orthorhombic Bi₂Al₂Y₅ in Cmce | r²SCAN | magnetization M: 0.10 Bohr magnetons per atom
1T'-TaTe₂ in C2/m | r2SCAN+rVV10 | magnetization M: 0.00 Bohr magnetons per atom